First-principles data

At the r²SCAN level, a hafnium-for-indium substitution in bixbyite In2O3 in #206 (charge +1, on the In site with 6 O at 2.13 to 2.23 Å, atom: O with 1 Hf at 2.08 Å and 3 In at 2.19 to 2.30 Å, 2.1 Å from the defect) shows a ground-state Bader charge of O of -1.31 e and a Δq_Bader(O) relative to the pristine bulk of -0.02 e. At the TASK on r2SCAN geometries level, SnO2 (P42/mnm) with Hf on 2.08% of the Sn sites (5.7×10²⁰ cm⁻³) (periodic array of neutral dopants, at the undoped r2SCAN lattice, no spin-orbit coupling) (remark: not checked against measurements) shows a number of free carriers per dopant atom in the host bands of 0.00. At the rev-vdW-DF2 level, the Zr* adlayer on Si-terminated ZrSi2(021) (cell axes c < a < b) (0.92 nm² of surface per periodic cell) (remark: not checked against measurements; lies above a mixture of thinner and denser layers in rev-vdW-DF2) shows an adlayer formation energy per adsorbate at 3.3/nm², with bulk Zr as the reference state of -0.15 eV, an adlayer formation energy per adsorbate at 5.5/nm², with bulk Zr as the reference state of -0.07 eV, an adlayer formation energy per adsorbate at 6.6/nm², with bulk Zr as the reference state of -0.11 eV, an adlayer formation energy per adsorbate at 8.7/nm², with bulk Zr as the reference state of -0.19 eV and an adlayer formation energy per adsorbate at 10.9/nm², with bulk Zr as the reference state of -0.14 eV. According to RPBE//rev-vdW-DF2, the reaction Ir(CO)* → Ir* + CO* on Al/Ir-terminated IrAl(110) (remark: this method puts whole depositions too far uphill) has a ΔE of reaction with adsorbates at infinite separation of 0.21 eV.